{"formula": "ClFeO4W", "sg": "P4/nmm", "xc": "HSE06", "calculated band gap [eV]": 3.61}
{"formula": "Al2GaMg8", "sg": "Immm", "xc": "r2SCAN", "reflectance (450 nm) [%]": 83, "reflectance (550 nm) [%]": 82, "reflectance (633 nm) [%]": 80, "reflectance (650 nm) [%]": 80}
{"formula": "CePO4", "sg": "P21/c", "observed": "refractive index 1.795 (monazite, at 589 nm)", "xc": "r²SCAN+U shifted to the HSE06 gap", "refractive index at 589 nm (along b)": 1.74, "refractive index at 589 nm (nearly perpendicular to the ab plane)": 1.74, "refractive index at 589 nm (at 5° from a)": 1.77}
{"formula": "CoGaY4", "sg": "C2/c", "xc": "r2SCAN", "elastic constant (C46) [GPa]": 0.6}
{"formula": "Cr2P", "sg": "P-62m", "xc": "r2SCAN", "states at the Fermi level [per eV per atom]": 0.58}
{"formula": "Sr3PdAl3Si2", "sg": "P-62m", "xc": "r2SCAN", "interband ε2 (0.5 eV)": 12, "interband ε2 (0.75 eV)": 21, "interband ε2 (1 eV)": 30, "interband ε2 (1.25 eV)": 28, "interband ε2 (1.5 eV)": 19, "interband ε2 (2 eV)": 25}
{"formula": "ordered CoIn0.2Al0.8", "sg": "P4/mmm", "xc": "r2SCAN", "mean Bader basin volume (Co) [Å³]": 17.0, "mean Bader basin volume (In) [Å³]": 15.5, "mean Bader basin volume (Al) [Å³]": 5.2}
{"formula": "AmH8KN4", "sg": "C2/c", "xc": "r2SCAN", "energy above hull [meV/atom]": 8, "cohesive energy [eV/atom]": 3.42, "density [g/cm³]": 3.54, "formation energy with spin-orbit coupling [eV/atom]": -0.507}
{"formula": "Al9Ba2Ir3", "sg": "Cmcm", "xc": "r2SCAN", "reflectance (450 nm) [%]": 48, "reflectance (550 nm) [%]": 46, "reflectance (633 nm) [%]": 47, "reflectance (650 nm) [%]": 46}
{"formula": "Br6CsSnY", "sg": "P312", "xc": "HSE06", "calculated least direct gap [eV]": 4.17, "calculated band gap with spin-orbit coupling [eV]": 3.94, "calculated least direct gap with spin-orbit coupling [eV]": 3.94}
{"formula": "FeCoGa2", "sg": "P4/mmm", "xc": "r2SCAN", "log moment slope with log volume": 1.80, "hydrostatic bulk modulus [GPa]": 147}
{"formula": "Rh2ZnZr3", "sg": "P4/mmm", "xc": "r2SCAN", "formation energy [eV per atom]": -0.64}